CoSi2Al6 in P-62m, on the lattice of CoGa2Al6 by HSE06 -> D(E) averaged from about 0.2 eV below to about 0.2 eV above EF 0.302 states/eV per atom
Ni3PtN in Pm-3m by OFR2 -> D(E) averaged from about 0.2 eV below to about 0.2 eV above EF 1.351 states/eV per atom
Cu2OSe in I-42d by LDA -> D(E) averaged from about 0.2 eV below to about 0.2 eV above EF 0.881 states/eV per atom
zirconium molybdenum nitride ZrMoN in P4/nmm, at 8 GPa by PBEsol -> D(E) averaged from about 0.2 eV below to about 0.2 eV above EF 0.412 states/eV per atom
Y3Ru2Au intermetallic in P4/mmm, +1.5% uniaxial strain along [100] by HSE06 -> D(E) averaged from about 0.2 eV below to about 0.2 eV above EF 0.441 states/eV per atom
Mo3Se4Te2 in P-3m1 by PBEsol+SOC -> D(E) averaged from about 0.2 eV below to about 0.2 eV above EF 0.338 states/eV per atom
RuPd in P-3m1 by HSE06 -> D(E) averaged from about 0.2 eV below to about 0.2 eV above EF 0.792 states/eV per atom, Fermi velocity averaged over the Fermi surface 5.042 10⁵ m/s
Zr3TaC2N2 in R-3m by HSE06 -> D(E) averaged from about 0.2 eV below to about 0.2 eV above EF 0.258 states/eV per atom, Voigt–Reuss–Hill shear modulus 191.1 GPa, Young's modulus E in the Hill approximation 467.5 GPa, C11 525.2 GPa, C12 139.6 GPa, C13 175.3 GPa
ZrZnGa2 intermetallic in P4/mmm by LDA -> D(E) averaged from about 0.2 eV below to about 0.2 eV above EF 0.277 states/eV per atom, Fermi velocity averaged over the Fermi surface 8.106 10⁵ m/s
Pt2Mo-type MoNi2 in Immm by HISS -> D(E) averaged from about 0.2 eV below to about 0.2 eV above EF 0.430 states/eV per atom, Fermi velocity averaged over the Fermi surface 6.297 10⁵ m/s
tungsten silicide WSi in P213 by HSE06 -> D(E) averaged from about 0.2 eV below to about 0.2 eV above EF 0.419 states/eV per atom
ScPdSn intermetallic in F-43m, on the lattice of ScNiSn by mBEEF -> D(E) averaged from about 0.2 eV below to about 0.2 eV above EF 0.821 states/eV per atom, Fermi velocity averaged over the Fermi surface 3.787 10⁵ m/s
Hf2ZnGa intermetallic in P4/mmm by MGGAC -> D(E) averaged from about 0.2 eV below to about 0.2 eV above EF 0.724 states/eV per atom, Fermi velocity averaged over the Fermi surface 3.686 10⁵ m/s
indium tin antimonide InSnSb in P63mc by r²SCAN (remark: doubtful) -> D(E) averaged from about 0.2 eV below to about 0.2 eV above EF 0.374 states/eV per atom
2H-NbS2, -2.4% biaxial strain in the (0001) plane by r²SCAN+rVV10 -> D(E) averaged from about 0.2 eV below to about 0.2 eV above EF 0.809 states/eV per atom, strain energy 18.41 meV/atom, mean in-plane stress σ∥ (positive = tensile) -6.576 GPa
InSc3Ag2 in P4/mmm by TPSS -> D(E) averaged from about 0.2 eV below to about 0.2 eV above EF 0.878 states/eV per atom
Al2In3N4As in R3m, -3% biaxial strain in the (10-10) plane, other dimensions held by PBEsol -> D(E) averaged from about 0.2 eV below to about 0.2 eV above EF 0.051 states/eV per atom, strain energy 27.65 meV/atom, mean in-plane stress σ∥ (positive = tensile) -10.02 GPa
W6RuCo in Pm-3 by r²SCAN -> D(E) averaged from about 0.2 eV below to about 0.2 eV above EF 1.042 states/eV per atom
L12 SnPt3 in Pm-3m, +1% biaxial strain in the (111) plane, other dimensions held by vdW-DF-C09 -> D(E) averaged from about 0.2 eV below to about 0.2 eV above EF 0.318 states/eV per atom, Fermi velocity averaged over the Fermi surface 2.952 10⁵ m/s, strain energy 5.100 meV/atom, mean in-plane stress σ∥ (positive = tensile) 4.841 GPa
PtNi3Al4 intermetallic in Cmmm by r²SCAN -> D(E) averaged from about 0.2 eV below to about 0.2 eV above EF 0.368 states/eV per atom
titanium zinc indium carbide Ti4ZnInC2 in P-6m2 by optB88-vdW -> D(E) averaged from about 0.2 eV below to about 0.2 eV above EF 0.627 states/eV per atom
TiAu4Ag intermetallic in C2/m, on the lattice of HfAu4Ag by r²SCAN -> D(E) averaged from about 0.2 eV below to about 0.2 eV above EF 0.629 states/eV per atom, Drude plasma energy ħω_p averaged over directions 4.586 eV, bulk resistivity × MFP, directional mean 12.50 10⁻¹⁶ Ω m²
AuCoP in P4/nmm by SOGGA -> D(E) averaged from about 0.2 eV below to about 0.2 eV above EF 0.976 states/eV per atom
W8NbMo intermetallic in P-1 by AM05 (remark: doubtful) -> D(E) averaged from about 0.2 eV below to about 0.2 eV above EF 0.463 states/eV per atom
WGeSi in F222 by PBEsol -> D(E) averaged from about 0.2 eV below to about 0.2 eV above EF 0.408 states/eV per atom, Voigt–Reuss–Hill shear modulus 102.3 GPa, Young's modulus E in the Hill approximation 263.8 GPa, Drude plasma energy ħω_p averaged over directions 3.470 eV, bulk resistivity × MFP, directional mean 18.33 10⁻¹⁶ Ω m², Poisson's ratio νH in the Hill approximation 0.290
CaPd7 intermetallic in Fm-3m by SG4 -> D(E) averaged from about 0.2 eV below to about 0.2 eV above EF 1.369 states/eV per atom, Voigt–Reuss–Hill shear modulus 51.36 GPa, Young's modulus E in the Hill approximation 139.1 GPa, C11 197.9 GPa, C12 139.7 GPa, C44 75.13 GPa
IrAl7 intermetallic in Cmmm by BEEF-vdW -> D(E) averaged from about 0.2 eV below to about 0.2 eV above EF 0.324 states/eV per atom
hafnium titanium silicide HfTiSi in Fmmm by r²SCAN -> D(E) averaged from about 0.2 eV below to about 0.2 eV above EF 0.421 states/eV per atom, Drude plasma energy ħω_p averaged over directions 3.151 eV, bulk resistivity × MFP, directional mean 20.91 10⁻¹⁶ Ω m²
LaPtZnAl2 in I4mm, on the lattice of SrPtZnAl2 by HSEsol+SOC -> D(E) averaged from about 0.2 eV below to about 0.2 eV above EF 0.475 states/eV per atom
MoMnAl in I4mm by TM -> D(E) averaged from about 0.2 eV below to about 0.2 eV above EF 0.488 states/eV per atom, Fermi velocity averaged over the Fermi surface 3.371 10⁵ m/s
Mo3W5 in C2 by HSE06 -> D(E) averaged from about 0.2 eV below to about 0.2 eV above EF 0.350 states/eV per atom
ZrIrAuAl intermetallic in F-43m by mBEEF -> D(E) averaged from about 0.2 eV below to about 0.2 eV above EF 0.535 states/eV per atom, Fermi velocity averaged over the Fermi surface 5.178 10⁵ m/s